{"compound": "CrPtPdNi", "space_group": "No. 10", "system": "ε_biax = +1.6% in the (010) plane", "method": "LAK", "magnetic moment [μB/atom]": 0.23}
{"compound": "GdCdAsO", "space_group": "P4/nmm", "system": "-0.8% biaxial strain in the (001) plane", "method": "HLE17", "magnetic moment [μB/atom]": 1.75}
{"compound": "fcc Fe", "space_group": "Fm-3m", "system": "-1.5% uniaxial strain along [110]", "experiment": "Fe (fcc, Fm-3m): saturation moment per atom 2.5 μB (film, metastable fcc, epitaxial, high-spin, lattice constant 3.65 A)", "method": "r²SCAN", "magnetic moment [μB/atom]": 2.78}
{"compound": "Ru₆Cu₂IrCo₆", "space_group": "No. 8", "method": "PBEsol", "remark": "not the ground state; doubtful: two programs disagree under PBEsol", "magnetic moment [μB/atom]": 0.44}
{"compound": "MnFePt₃Ni₃", "space_group": "No. 12", "method": "r2SCAN-L", "magnetic moment [μB/atom]": 1.23}
{"compound": "VSn₂Se₆", "space_group": "No. 12", "system": "+2% strain applied along the [010] axis", "method": "rev-vdW-DF2", "magnetic moment [μB/atom]": 0.08}
{"compound": "FeNi₉Cu₂", "space_group": "No. 123", "system": "+2.4% strain applied along the [001] axis", "method": "BLYP", "magnetic moment [μB/atom]": 0.61}
{"compound": "B2 FeAl", "system": "-2% strain applied along the [110] axis", "method": "PBEsol", "magnetic moment [μB/atom]": 0.34}
{"compound": "Ca₂CoNi₃", "space_group": "No. 12", "system": "+2.4% strain applied along the [010] axis", "method": "HSE06", "magnetic moment [μB/atom]": 0.08}
{"compound": "U₂Ni₃Al", "space_group": "No. 194", "method": "r²SCAN", "magnetic moment [μB/atom]": 0.55}
{"compound": "MnWS2Se2", "space_group": "P-3m1", "method": "rev-vdW-DF2", "magnetic moment [μB/atom]": 0.47}
{"compound": "γ-Ni₂SiO₄", "system": "ε_biax = +1% in the (001) plane", "method": "HSE06", "magnetic moment [μB/atom]": 0.57}
{"compound": "CoPt₂Cu₃", "space_group": "No. 47", "method": "PBEsol", "magnetic moment [μB/atom]": 0.40}
{"compound": "BaEuCu₂Se₂F₂", "space_group": "No. 99", "system": "ε_biax = +1% in the (001) plane", "method": "PBEsol", "magnetic moment [μB/atom]": 0.87}
{"compound": "C₄H₁₂Cl₂CoN₂₀", "space_group": "No. 104", "method": "r2SCAN+rVV10", "magnetic moment [μB/atom]": 0.03}
{"compound": "Mn₂CoAl₃", "space_group": "No. 123", "method": "r2SCAN-L", "magnetic moment [μB/atom]": 0.78}
{"compound": "Ti₂NbMoSe₈", "space_group": "No. 8", "system": "ε_biax = +0.5% in the (100) plane", "method": "rVV10", "magnetic moment [μB/atom]": 0.08}
{"compound": "Pr₂ZnSi", "space_group": "No. 123", "method": "PBEsol", "magnetic moment [μB/atom]": 1.13}
{"compound": "Fe₆InSb", "space_group": "No. 123", "system": "ε_biax = +1.2% in the (001) plane", "method": "LDA", "magnetic moment [μB/atom]": 1.58}
{"compound": "KMn₂Cl₇", "space_group": "No. 65", "method": "r2SCAN+rVV10", "remark": "not the ground state", "magnetic moment [μB/atom]": 0.80}
{"compound": "Ba₂NiF₆", "space_group": "No. 164", "method": "r2SCAN+SOC", "magnetic moment [μB/atom]": 0.22}
{"compound": "NiPd₂Fe", "space_group": "No. 123", "method": "LDA", "magnetic moment [μB/atom]": 1.11}
{"compound": "LiTmS2", "space_group": "R-3m", "method": "LDA+U", "remark": "doubtful: the run may have ended in a false, metastable or unconverged electronic or spin state", "magnetic moment [μB/atom]": 0.45}
{"compound": "Sr₃RuO₆", "space_group": "No. 12", "system": "-0.5% strain applied along the [100] axis", "method": "HSE06", "magnetic moment [μB/atom]": 0.20}
{"compound": "Sr₂CoO₃Cl", "space_group": "No. 129", "system": "ferromagnetic", "method": "HISS", "magnetic moment [μB/atom]": 0.29}
{"compound": "Co₇Ni₅", "space_group": "No. 25", "system": "+1% strain applied along the [001] axis", "method": "HISS", "magnetic moment [μB/atom]": 1.60}
{"compound": "Hf₃FeCo₂", "space_group": "No. 164", "system": "+4.5% shear, axes [112̄0] and [11̄00]", "method": "PBEsol", "magnetic moment [μB/atom]": 0.29}
{"compound": "SrVF₆", "space_group": "No. 166", "system": "ferromagnetic", "method": "B3LYP", "magnetic moment [μB/atom]": 0.12}
{"compound": "PuRu₃B₂", "space_group": "No. 191", "method": "r²SCAN", "magnetic moment [μB/atom]": 0.67}
{"compound": "C10H2CuF12O4", "space_group": "P-1", "method": "optPBE-vdW", "magnetic moment [μB/atom]": 0.03}
{"compound": "U₃Os₂NiAl₃", "space_group": "No. 189", "method": "vdW-DF-cx+SOC", "magnetic moment [μB/atom]": 0.37}
{"compound": "Fe3Co2Pt6Ni", "space_group": "Amm2", "system": "at 4.5 GPa", "method": "PBEsol", "magnetic moment [μB/atom]": 1.26}